Computed values

r2SCAN+rVV10 predicts that the reaction O-H* + WF6 → O-WF5* + HF (first ligand exchange) on OH-covered a-Al2O3 with 7.2 OH nm⁻² (1.11 nm² simulation cell) (remark: one patch of a glass that a learned potential made; other bonds change too) has a H-F distance at the transition state (a bond that the reaction forms) of 0.98 Å, a W-O distance at the transition state (a bond that the reaction forms) of 1.77 Å, a O-H distance at the transition state (a bond that the reaction breaks) of 1.50 Å, a W-F distance at the transition state (a bond that the reaction breaks) of 2.75 Å and a lower bound on the transition state's imaginary frequency of 51 cm-1.